Q: What does transition-state theory with Eckart tunneling on r²SCAN-D4//ωB97X-D3(BJ) give for the gas-phase protolysis In(CH3)Cl2 + HCl → InCl3 + CH4 (remark: the same calculation in ωB97M-V missed its lab check on rates)?
A: The log10 of the high-pressure-limit rate constant (cm³ molecule⁻¹ s⁻¹) at 100 °C is -18.7, the log10 of the high-pressure-limit rate constant (cm³ molecule⁻¹ s⁻¹) at 200 °C is -17.6, the log10 of the high-pressure-limit rate constant (cm³ molecule⁻¹ s⁻¹) at 300 °C is -16.9 and the log10 of the high-pressure-limit rate constant (cm³ molecule⁻¹ s⁻¹) at 400 °C is -16.3.

Q: What does transition-state theory with Eckart tunneling on ωB97M-V//ωB97X-D3(BJ) give for the reaction Nb(CH$_{3}$)$_{3}$Cl$_{2}$(g) + SiH$_{3}$N(CH$_{3}$)$_{2}$(g) → Nb(N(CH$_{3}$)$_{2}$)(CH$_{3}$)$_{3}$Cl(g) + SiH$_{3}$Cl(g) (ligand exchange) (remark: not checked against measurements)?
A: The log10 of the high-pressure-limit rate constant (cm³ molecule⁻¹ s⁻¹) at 100 °C is -25.4, the log10 of the high-pressure-limit rate constant (cm³ molecule⁻¹ s⁻¹) at 200 °C is -23.5, the log10 of the high-pressure-limit rate constant (cm³ molecule⁻¹ s⁻¹) at 300 °C is -22.2 and the log10 of the high-pressure-limit rate constant (cm³ molecule⁻¹ s⁻¹) at 400 °C is -21.2.

Task: estimate the transition-state theory with Eckart tunneling on PW6B95-D3(BJ)//ωB97X-D3(BJ) result for the gas-phase ligand exchange Rh(Me-amd)(CO)2 + Si2H6 → RhH(CO)2 + CH3NC(CH3)N(CH3)SiH2SiH3 (Me-amd: N,N'-dimethylacetamidinate) (remark: not checked against measurements).
Answer: log10 of the high-pressure-limit rate constant (cm³ molecule⁻¹ s⁻¹) at 100 °C -21.0, log10 of the high-pressure-limit rate constant (cm³ molecule⁻¹ s⁻¹) at 200 °C -19.8, log10 of the high-pressure-limit rate constant (cm³ molecule⁻¹ s⁻¹) at 300 °C -18.9 and log10 of the high-pressure-limit rate constant (cm³ molecule⁻¹ s⁻¹) at 400 °C -18.3

Task: estimate the transition-state theory with Eckart tunneling on PW6B95-D3(BJ)//ωB97X-D3(BJ) result for the gas-phase reaction Co(tmeda)Cl$_{2}$ + SiH(CH$_{3}$)$_{3}$ → CoH(tmeda)Cl + SiCl(CH$_{3}$)$_{3}$ (tmeda: tetramethylethylenediamine) (remark: not checked against measurements).
Answer: log10 of the high-pressure-limit rate constant (cm³ molecule⁻¹ s⁻¹) at 100 °C -29.2, log10 of the high-pressure-limit rate constant (cm³ molecule⁻¹ s⁻¹) at 200 °C -26.4, log10 of the high-pressure-limit rate constant (cm³ molecule⁻¹ s⁻¹) at 300 °C -24.6 and log10 of the high-pressure-limit rate constant (cm³ molecule⁻¹ s⁻¹) at 400 °C -23.2

Q: What does transition-state theory with Eckart tunneling on r²SCAN-D4//ωB97X-D3(BJ) give for the gas-phase oxidative addition Ir(hfac)(CO)2 + CH4 → IrH(hfac)(CH3)(CO)2 (hfac: hexafluoroacetylacetonate) (remark: the same calculation in ωB97M-V missed its lab check on rates; may be far slower at low pressure)?
A: The log10 of the high-pressure-limit rate constant (cm³ molecule⁻¹ s⁻¹) at 100 °C is -32.4, the log10 of the high-pressure-limit rate constant (cm³ molecule⁻¹ s⁻¹) at 200 °C is -28.1, the log10 of the high-pressure-limit rate constant (cm³ molecule⁻¹ s⁻¹) at 300 °C is -25.3 and the log10 of the high-pressure-limit rate constant (cm³ molecule⁻¹ s⁻¹) at 400 °C is -23.3.

Q: What does transition-state theory with Eckart tunneling on r²SCAN-D4//ωB97X-D3(BJ) give for the gas-phase reaction RuCp2 + Si(OCH3)(OSiH3)3 → Ru(CH3O)Cp + Si(OSiH3)3(cyclo[CHCHCHCHCH]) (second reactant: a molecular model of a methoxy group; surface modeled: silica) (remark: not checked against measurements; another of the model's groups binds in the highest saddle, which may lie too low; a lower saddle may exist)?
A: The log10 of the high-pressure-limit rate constant (cm³ molecule⁻¹ s⁻¹) at 100 °C is -58.5, the log10 of the high-pressure-limit rate constant (cm³ molecule⁻¹ s⁻¹) at 200 °C is -49.8, the log10 of the high-pressure-limit rate constant (cm³ molecule⁻¹ s⁻¹) at 300 °C is -44.0 and the log10 of the high-pressure-limit rate constant (cm³ molecule⁻¹ s⁻¹) at 400 °C is -39.8.

Task: estimate the transition-state theory with Eckart tunneling on PBE0-D3(BJ)//ωB97X-D3(BJ) result for the gas-phase protolysis SiCl(CH3)3 + PH3 → CH3Si(CH3)2PH2 + HCl (remark: the same calculation in ωB97M-V missed its lab check on rates).
Answer: log10 of the high-pressure-limit rate constant (cm³ molecule⁻¹ s⁻¹) at 100 °C -32.2, log10 of the high-pressure-limit rate constant (cm³ molecule⁻¹ s⁻¹) at 200 °C -28.2, log10 of the high-pressure-limit rate constant (cm³ molecule⁻¹ s⁻¹) at 300 °C -25.6 and log10 of the high-pressure-limit rate constant (cm³ molecule⁻¹ s⁻¹) at 400 °C -23.8

Q: What does transition-state theory with Eckart tunneling on CCSD(T)//ωB97X-D3(BJ) give for the vapor-phase ligand metathesis of WOF$_{4}$ with BCl$_{3}$ giving WOClF$_{3}$ and BCl$_{2}$F (remark: not checked against measurements; its basis overbinds saddles with such heavy atoms, so the barrier is probably too low)?
A: The log10 of the high-pressure-limit rate constant (cm³ molecule⁻¹ s⁻¹) at 100 °C is -17.0, the log10 of the high-pressure-limit rate constant (cm³ molecule⁻¹ s⁻¹) at 200 °C is -16.5, the log10 of the high-pressure-limit rate constant (cm³ molecule⁻¹ s⁻¹) at 300 °C is -16.2 and the log10 of the high-pressure-limit rate constant (cm³ molecule⁻¹ s⁻¹) at 400 °C is -15.9.